At the r2SCAN+U level, GaNi2Ac3O9 in P-3m1 shows a Ni spin moment magnitude (with SOC) of 1.21 μB and a net spin magnetic moment including spin–orbit interaction of 2.00 μB per formula unit. According to r²SCAN, Np2N in P-3m1 has a Np spin moment magnitude (with SOC) of 0.00 μB. According to r²SCAN, La5Co2Te in I4/mcm has a Co spin moment magnitude (with SOC) of 0.77 μB and a net spin magnetic moment including spin–orbit interaction of 0.15 μB per formula unit. At the r2SCAN+U level, Cd2FeIrO6 in P21/c shows a Fe spin moment magnitude (with SOC) of 3.93 μB and an Ir spin moment magnitude (with SOC) of 0.64 μB. At the r²SCAN level, PtNi2 in P-1 shows a Ni spin moment magnitude (with SOC) of 0.87 μB, a Pt spin moment magnitude (with SOC) of 0.35 μB and a net spin magnetic moment including spin–orbit interaction of 1.93 μB per formula unit. At the r2SCAN+rVV10 level, PaTl2Cl6 in P2_1/c shows a Pa spin moment magnitude (with SOC) of 0.84 μB. According to r2SCAN+rVV10, Pu3ScTl4S8 in R-3m has a Pu spin moment magnitude (with SOC) of 4.51 μB. At the r²SCAN level, Au5Pd4Fe in C2/m shows a Fe spin moment magnitude (with SOC) of 3.51 μB, a Pd spin moment magnitude (with SOC) of 0.16 μB and a net spin magnetic moment including spin–orbit interaction of 4.17 μB per formula unit. At the r2SCAN+rVV10 level, NpKH2Br8 in P-1 shows a Np spin moment magnitude (with SOC) of 2.18 μB. At the r2SCAN+U level, HfCoLa2O6 in P2_1/c shows a Co spin moment magnitude (with SOC) of 2.63 μB. According to r²SCAN, CrAu5 in Cmmm has a Cr spin moment magnitude (with SOC) of 3.80 μB. According to r²SCAN, Al8Pt2Mn in Immm has a Mn spin moment magnitude (with SOC) of 2.82 μB. According to r²SCAN, AlVHf in Imma has a V spin moment magnitude (with SOC) of 1.72 μB. According to r2SCAN+rVV10, NpPbLi2Br8 in P-1 has a Np spin moment magnitude (with SOC) of 2.82 μB and a net spin magnetic moment including spin–orbit interaction of 2.88 μB per formula unit. At the r²SCAN level, TlSnS2O8 in R-3 shows a Sn spin moment magnitude (with SOC) of 0.23 μB. According to r²SCAN, Na2YbC2O6F in C2/c has an Yb spin moment magnitude (with SOC) of 0.85 μB and a net spin magnetic moment including spin–orbit interaction of 0.92 μB per formula unit. According to r²SCAN, BaAlOsO6 in P312 has an Os spin moment magnitude (with SOC) of 0.40 μB. According to r2SCAN+U, BaCuCm2O5 in P4/mbm has a Cu spin moment magnitude (with SOC) of 0.60 μB and an abs(m_s) on Cm (SOC) of 6.12 μB. At the r²SCAN level, Pt6Fe5Mo in Immm shows a Mo spin moment magnitude (with SOC) of 0.94 μB, a Pt spin moment magnitude (with SOC) of 0.26 μB and a net spin magnetic moment including spin–orbit interaction of 15.83 μB per formula unit. According to r2SCAN+U, PuCa2KO6 in R3 has a Pu spin moment magnitude (with SOC) of 1.15 μB and a net spin magnetic moment including spin–orbit interaction of 0.97 μB per formula unit. According to r2SCAN+rVV10, AmAt3 in R-3 has an Am spin moment magnitude (with SOC) of 6.11 μB and a net spin magnetic moment including spin–orbit interaction of 6.08 μB per formula unit. According to r2SCAN+rVV10, NpKRbBr6 in P-31c has a Np spin moment magnitude (with SOC) of 2.82 μB and a net spin magnetic moment including spin–orbit interaction of 2.88 μB per formula unit. At the r²SCAN level, RuAc2O6H in P2_1/c shows a Ru spin moment magnitude (with SOC) of 1.54 μB. At the r2SCAN+U level, NpPb2CsCl8 in P-1 shows a Np spin moment magnitude (with SOC) of 3.57 μB and a net spin magnetic moment including spin–orbit interaction of 3.88 μB per formula unit. According to r²SCAN, Os2FrO6 in Fd-3m has an Os spin moment magnitude (with SOC) of 0.58 μB. According to r²SCAN, Cu2TlKF6 in Fm-3m has a Cu spin moment magnitude (with SOC) of 0.77 μB and a net spin magnetic moment including spin–orbit interaction of 1.99 μB per formula unit. At the r²SCAN level, SnCo2La2C in Immm shows a Co spin moment magnitude (with SOC) of 0.84 μB. According to r²SCAN, CoMnTiHf in P4mm has a Ti spin moment magnitude (with SOC) of 0.20 μB and a Co spin moment magnitude (with SOC) of 1.11 μB. At the r2SCAN+rVV10 level, PuKTeCl2 in Cmcm shows a Pu spin moment magnitude (with SOC) of 4.49 μB and a net spin magnetic moment including spin–orbit interaction of 4.85 μB per formula unit. At the r2SCAN+rVV10 level, Zn2PuBr8 in C2/m shows a Pu spin moment magnitude (with SOC) of 3.89 μB. At the r2SCAN+U level, NpSc2MnO8 in Cmmm shows a Mn spin moment magnitude (with SOC) of 2.61 μB and a Np spin moment magnitude (with SOC) of 0.99 μB. At the r²SCAN level, Bi2Mn3Se2 in C2/m shows a Mn spin moment magnitude (with SOC) of 3.83 μB, a Bi spin moment magnitude (with SOC) of 0.23 μB and a net spin magnetic moment including spin–orbit interaction of 11.26 μB per formula unit.